First-principles data

LDA run on PtPdGeSi(100) slab (Pmn21, No. 31), 5.4 Å slab finished: work function = 4.92 eV
PBEsol run on AuZnGa (P-62m), (10-10) surface, 6.3 Å film finished: density of states within about 0.2 eV of the Fermi level = 0.397 states/eV per atom
PBEsol run on SnSi2Ge3 (P3m1, No. 156) finished: volume = 23.6 Å³ per atom
r2SCAN run on In3P2As(010) slab (Imm2, No. 44), 18.9 Å slab finished: surface energy = 0.72 J/m²
PBE run on HfZrTi2O8 (Cmm2, No. 35), point defect Cl_O (site 2 of 4), site fraction 1/16 (remark: doubtful: it includes the strain energy of another functional's geometry) finished: substitution energy = 3.41 eV
r2SCAN+D3(BJ) run on In2GaSe3 (P1, No. 1), point defect Cd_Ga (site 2 of 2), site fraction 1/6 finished: lattice constant a = 6.870 Å, lattice constant b = 6.866 Å, lattice constant c = 8.494 Å, mean distance from the doped site to its 4 nearest neighbours = 2.660 Å, change in volume per atom = 0.220 %
PBE run on ZrNCl, point defect I_Cl in a sheet, site fraction 1/8 (remark: doubtful: it includes the strain energy of another functional's geometry) finished: substitution energy = 1.01 eV
PW91 run on TiO2-B(001) slab, 6.3 Å slab (remark: doubtful: it includes the strain energy of another functional's geometry) finished: surface energy = 0.45 J/m² [experiment: TiO2 (rutile, P42/mnm): mean surface energy 2.2 J/m² (calorimetry)]